Simulation summary

V3Sb2 in C2/m
functional: r²SCAN
electrons per atom (filled shells, V 3d): 4.0
band centre from the Fermi level (filled shells, V 3d): -1.82 eV
electrons per atom (filled shells, Sb 5s): 1.6
band centre from the Fermi level (filled shells, Sb 5s): -10.29 eV
electrons per atom (filled shells, Sb 5p): 3.7
band centre from the Fermi level (filled shells, Sb 5p): -3.73 eV

CaFeN$_{3}$ in Pmma
functional: r²SCAN
mean Bader charge (Ca): 1.51 e
mean Bader charge (Fe): 0.91 e
mean Bader charge (N): -0.80 e

Au$_{3}$Ca$_{7}$ in Pbca
functional: r²SCAN
calculated band gap: 0.0 eV

Pt$_{2}$Zn in C2/m
functional: r²SCAN
plasma frequency: 4.55 eV
rms Fermi velocity: 4.78 ×10⁵ m/s
resistivity times mean free path: 12.5 ×10⁻¹⁶ Ω m²
lowest plasma frequency: 4.19 eV
highest plasma frequency: 4.74 eV
resistivity times mean free path along best axis: 11.6 ×10⁻¹⁶ Ω m²

KNaHgSe2 in P2/c
functional: r2SCAN+rVV10
electron mass (at 8° from the normal to the bc plane): 0.25 m_e
electron mass (along b): 0.45 m_e
electron mass (at 8° from c): 0.55 m_e

Cr$_{3}$Nb$_{4}$Ru in Pmmm, 99Ru nuclear gamma resonance (NGR) spectrum
functional: r²SCAN
isomer shift against Ru metal (Ru): 0.14 mm/s
quadrupole coupling (Ru): 0.35 mm/s
field gradient Vzz (Ru): 4.57 ×10²¹ V/m²
field gradient's asymmetry (Ru): 0.05

Co$_{2}$MoSi in P4/mmm
functional: r²SCAN
formation energy: -0.2 eV per atom

IrNiScTi in F$\bar{4}$3m
functional: r²SCAN
electrons per atom (filled shells, Sc 3d): 2.0
band centre from the Fermi level (filled shells, Sc 3d): -2.98 eV
electrons per atom (filled shells, Ti 3d): 2.8
band centre from the Fermi level (filled shells, Ti 3d): -2.56 eV
electrons per atom (filled shells, Ni 3d): 8.8
band centre from the Fermi level (filled shells, Ni 3d): -2.37 eV